Computed values

According to r²SCAN, As1 Bi1 Ca1 O6 (space group P312, No. 149) (biaxial ε∥ = +1%, (11-20) plane) has a wavenumber of the lowest-lying optical phonon at the Brillouin zone centre (negative if imaginary) of 108.2 1/cm, a one-third of the trace of the high-frequency dielectric tensor of 3.952 and an orientationally averaged refractive index in the long-wavelength limit of 1.988.
According to TM, F2 I1 Na1 (space group P63/mmc, No. 194) has a me* of 0.66 m_0.
At the HSE level, As1 Nb1 Zr1 (space group I4/mmm, No. 139) (biaxial ε∥ = -0.8%, (001) plane) shows a wavenumber of the lowest-lying optical phonon at the Brillouin zone centre (negative if imaginary) of 118.9 1/cm.
At the r²SCAN level, ordered Sn0.2Si0.4Ge0.4 (space group Cm, No. 8) (1.5 GPa) (remark: doubtful: the k-points may have missed a band edge, or a crossing of bands) shows a calculated Eg^dir of 0.708 eV.